Calculated properties

clean Rh(111), C atom (bonded to H, 2 C and Ru; C-C 1.49 to 1.50 Å, C-Ru 2.16 Å) of intact adsorbed RuCp2, θ = 1.01 nm⁻²
functional: RPBE ΔSCF on r²SCAN+rVV10 geometries
remark: its lab check passed, but had no case like this; partly dissociated, with a bond stretched by over 18%; at best metastable, as a reacted form is lower
C 1s core-level binding energy relative to EF (calibrated against one experimental peak): 283.71 eV

gaseous AlMe2(iPr-amd), name: (N,N'-diisopropylacetamidinato)dimethylaluminium
functional: binary-encounter-Bethe (BEB) theory on G0W0 levels//ωB97X-D3(BJ)
remark: not checked against measurements
k_ion (Maxwellian electrons, kBT = 2 eV): 1e-15 m³/s
k_ion (Maxwellian electrons, kBT = 3 eV): 7.7e-15 m³/s
k_ion (Maxwellian electrons, kBT = 5 eV): 5e-14 m³/s
k_ion (Maxwellian electrons, kBT = 10 eV): 2.6e-13 m³/s

clean Ru(0001), band of the skeletal bend at O bonded to C and two Ru (mixed with the Ru-C stretch of CH2 bonded to O and Ru; one mode per cell) at the reacting site after the step OMe* → H2C=O* + H* (earlier: OMe is adsorbed alone), in-plane cell area of 1.0 nm²
functional: r²SCAN+rVV10
remark: such values missed their lab check in r2SCAN+rVV10; the product may have lower forms
wave number (harmonic): 501 cm^-1
vibrational wavenumber in the harmonic approximation with hydrogen exchanged for deuterium: 457 cm^-1

bare m-ZrO2(-111) surface, O atom (bonded to C, and to Zr of the surface; O-C 1.29 Å, O-surface Zr 2.16 Å) of intact adsorbed CoCp(CO)2, θ = 0.75 nm⁻²
functional: r²SCAN on r²SCAN+rVV10 geometries
Bader charge on O in the ground state: -1.23 e